{"formula": "GaO₆PbTe", "sg": "P3̄1c, #163", "xc": "r²SCAN", "luminous transmittance T_lum for a 10 nm thin film [%]": 76, "hyperbolic bandwidth [eV]": 0.16, "mean ε2 over 800–2500 nm (interband only, no Drude term)": 0.01}
{"formula": "La₄NO₃", "sg": "Cmmm, #65", "xc": "r²SCAN", "luminous transmittance T_lum for a 10 nm thin film [%]": 86, "hyperbolic bandwidth [eV]": 0.00, "mean ε2 over 800–2500 nm (interband only, no Drude term)": 2.3}
{"formula": "Y4CO3", "sg": "P2/c", "xc": "r²SCAN", "luminous transmittance T_lum for a 10 nm thin film [%]": 88, "hyperbolic bandwidth [eV]": 0.00, "mean ε2 over 800–2500 nm (interband only, no Drude term)": 8.3}
{"formula": "Ca₂Sr", "sg": "P3̄m1, #164", "xc": "r²SCAN", "luminous transmittance T_lum for a 10 nm thin film [%]": 64, "hyperbolic bandwidth [eV]": 0.00, "mean ε2 over 800–2500 nm (interband only, no Drude term)": 25}
{"formula": "AgGaSr", "sg": "Pnma, #62", "xc": "r²SCAN", "luminous transmittance T_lum for a 10 nm thin film [%]": 25, "hyperbolic bandwidth [eV]": 0.00, "mean ε2 over 800–2500 nm (interband only, no Drude term)": 35}
{"formula": "Ca₅Zn", "sg": "P4/mmm, #123", "xc": "r²SCAN", "luminous transmittance T_lum for a 10 nm thin film [%]": 63, "hyperbolic bandwidth [eV]": 0.00, "mean ε2 over 800–2500 nm (interband only, no Drude term)": 20}
{"formula": "Lu₂CH₂", "sg": "P3̄m1, #164", "xc": "r²SCAN", "luminous transmittance T_lum for a 10 nm thin film [%]": 42, "hyperbolic bandwidth [eV]": 0.00, "mean ε2 over 800–2500 nm (interband only, no Drude term)": 3.1}
{"formula": "In₃S₂Se₂", "sg": "C2/m, #12", "xc": "r2SCAN+rVV10", "luminous transmittance T_lum for a 10 nm thin film [%]": 80, "hyperbolic bandwidth [eV]": 0.67, "mean ε2 over 800–2500 nm (interband only, no Drude term)": 5.1}